Calculated properties

We ran PBEsol on MnFe₃ [P2/m] and found that its formation energy from the elements is 0.1 eV atom⁻¹.